First-principles data

elementary step HCOOH* → HCOO* + H* on (CH3)3CN-covered Mo(110) with 1.7 preadsorbed (CH3)3CN per nm², 1.75 nm² cell | rev-vdW-DF2 (remark: this method missed its lab check on clean surfaces' barriers; further bonds break past the saddle) | ETS − EIS, with the adsorbed reactant as initial state 0.44 eV | Ea of the reverse step, with the products adsorbed apart as the reference 1.72 eV
surface reaction CH3OH* → CH3O* + H* over Rh(111) in the presence of 1.9 adsorbed acac groups per nm², 1.57 nm² cell, acac: acetylacetonate | optB88-vdW//rev-vdW-DF2 (remark: the same calculation in rev-vdW-DF2 missed its lab check on clean surfaces' barriers; the barrier may be too high, as the path starts above the reactants' lowest state) | ETS − EIS, with the adsorbed reactant as initial state 1.15 eV | Ea of the reverse step, with the products adsorbed apart as the reference 0.93 eV
detachment of the CCHCHCHCH ring from Ir(cyclo[CCHCHCHCH])* on Ir(100), with both the ring and Ir remaining adsorbed | r²SCAN+rVV10//rev-vdW-DF2 (remark: the same calculation in rev-vdW-DF2 missed its lab check; an adsorbate's ring lies on the surface, and has nearly left its metal) | ETS − EIS, with the adsorbed reactant as initial state 0.62 eV